Simulation summary

When monoclinic Bi3Pt2Sb (P21) is calculated with r2SCAN+rVV10, the atomic volume is 25 Å³/atom. When LaCO (C2/m) is calculated with HSE06, the atomic volume is 17 Å³/atom. When rhombohedral Al4Hf2C5 (R-3m) is calculated with r²SCAN, the atomic volume is 12 Å³/atom. When ZrSe2 (P-3m1) is calculated with HSE06+D3, the atomic volume is 24 Å³/atom. We ran r²SCAN on monoclinic Ga4LiNa3Si8O24 (P2) and found that its atomic volume is 10 Å³/atom. When tetragonal Hg5OS4 (I-4m2) is calculated with r²SCAN, the atomic volume is 24 Å³/atom. When tetragonal AlPtO4 (I41md) is calculated with r²SCAN, the atomic volume is 10 Å³/atom. When InTi2C MAX phase is calculated with r²SCAN, the atomic volume is 15 Å³/atom.